Simulation summary

formula  space group  case  method  remark  result
GaAl5N4P2  Cm  neutral point defect Al_P (site 2 of 2), 24 atoms per supercell, pure elements as reference  BLYP  doubtful: it includes the strain energy of another functional's geometry  E_form 4.02 eV
SrMnIrP2  I-4m2  -  DFT (PBEsol)  -  theoretical band-gap energy 0.00 eV
MgLa2Al (110) surface  P4/mmm  8.0 Å thick film  r²SCAN+D3(BJ)-ATM  -  surface energy γ 0.97 J m⁻²
SrO3 (100) surface  Aea2  11.7 Å thick film  HSE12  doubtful: it includes the strain energy of another functional's geometry  surface energy γ 0.49 J m⁻²
Ti2Pt2Pd  P4/mbm  Ni substituting for Pt, 1 in 12  HSEsol  -  mean density of states in a window of roughly ±0.4 eV centred on E_F 0.369 states/eV per atom
Ti2FePt (110) surface  P4/mmm  10.1 Å thick film  DFT (r2SCAN)  -  surface energy γ 2.23 J m⁻²
URhSn  P-62m  -  PBEsol+SOC  -  net magnetization 0.60 Bohr magnetons per atom
Y3Zn2Al3  Cmcm  (110) surface, 8.1 Å film  vdW-DF-cx  -  mean density of states in a window of roughly ±0.2 eV centred on E_F 0.798 states/eV per atom
Zn3Hg5Se4Te4  Cm  -  MS1  doubtful: it includes the strain energy of another functional's geometry  enthalpy of mixing ΔH_mix from the P3m1 end members Zn2SeTe and Hg2SeTe 13.34 meV per atom
BaCa  P4/nmm  (100) surface, 14.0 Å film  PET-OMat-S (machine-learned potential)  -  surface energy γ 0.31 J m⁻²
YPdAs2  P4/nmm  -  TM  doubtful: it includes the strain energy of another functional's geometry  ΔE_f -0.96 eV per atom
Ge2SeTe  R3m  -  MACE-MPA-0 (machine-learned potential)  without LO-TO splitting  ω_max(Γ) 174 cm^-1
La2NiTiO6  R-3  -  hybrid DFT (HSE06)  not the ground state  cell volume per atom 12.0 Å³ per atom
Ca3Nb3Ir6Al2Zn  F222  -  MACE-MPA-0 (machine-learned potential)  -  cell volume per atom 19.5 Å³ per atom
KCN6O2  P-1  -  DFT (r2SCAN)  doubtful  electron effective mass m* 2.65 m₀
boron monoselenide  Fmm2  -  HISS  -  theoretical minimum vertical band gap 4.550 eV; direction-averaged hole mass m_h (harmonic mean) 0.683 m₀
alpha-PbO2  Pbcn  Zn substituting for Pb, 1 in 8  DFT (r2SCAN)  -  lattice parameter along the a axis 4.908 Å; unit cell dimension b 6.032 Å; unit-cell edge length c 5.453 Å; average of the 6 shortest interatomic distances from the doping site 2.062 Å; change in average atomic volume -1.851 %
Cd2HgS3  Cc  Ag substituting for Hg, 1 in 6  hybrid DFT (HSE06)  -  theoretical largest spacing between adjacent energy levels near the Fermi level 1.435 eV; theoretical energy separation between the highest filled and lowest empty states 0.000 eV
TiNbO4  Pmma  (100) surface, 3.9 Å film  DFT (PBEsol)  -  surface energy γ 0.44 J m⁻²
TiNiAl2  P3m1  neutral point defect Ni_Al (12-fold site), 36 atoms per supercell, pure elements as reference  r²SCAN+rVV10  -  E_form -0.69 eV
HoSb  Fm-3m  -  PET-OMat-S (machine-learned potential)  -  ΔE_f -1.10 eV per atom
SrAu6Si  R-3m  -  DFT (r2SCAN)  -  ΔE_f -0.33 eV per atom
CaCuIn  P-62m  -  DFT-LDA  doubtful: it includes the strain energy of another functional's geometry  ΔE_f -0.34 eV per atom
Hf2IrNi3Si4  P-4m2  point defect Al_Ni (8-fold site), site fraction 1/12  DFT (r2SCAN)  -  lattice parameter along the a axis 3.747 Å; unit-cell edge length c 9.873 Å; average of the 8 shortest interatomic distances from the doping site 2.537 Å; change in average atomic volume 0.811 %
CsRbNiCl5  Imm2  -  PET-OMat-S (machine-learned potential)  -  ΔE_f -1.46 eV per atom
NbMoNi2Al4  P-4m2  neutral point defect V_Mo, 32-atom supercell  HSE12s  -  mean density of states in a window of roughly ±0.4 eV centred on E_F 0.578 states/eV per atom
MoReS3Te  Pm  point defect Bi_Mo (3-fold site), site fraction 1/4  r²SCAN+rVV10  -  lattice parameter along the a axis 5.848 Å; unit cell dimension b 3.225 Å; unit-cell edge length c 13.38 Å; average of the 3 shortest interatomic distances from the doping site 2.657 Å; change in average atomic volume 5.271 %
BaCaBiBr (10-11) surface  R-3m  9.0 Å thick film  hybrid DFT (HSE06)  -  surface energy γ 0.42 J m⁻²
Fr2TlTaO4  Imm2  -  DFT-LDA  -  ΔE_f -2.24 eV per atom
Zn4SSe3  I-42m  -  DFT (r2SCAN)  -  lattice parameter along the a axis 5.599 Å; unit-cell edge length c 11.17 Å
luzonite Cu3AsS4  -  point defect Br_S, site fraction 1/16  DFT (r2SCAN)  -  lattice parameter along the a axis 5.260 Å; unit-cell edge length c 10.71 Å; average of the 4 shortest interatomic distances from the doping site 2.624 Å; change in average atomic volume 2.144 %
Mg5LaY2  I4/mmm  -  PET-OMAD-S (machine-learned potential)  -  cell volume per atom 26.3 Å³ per atom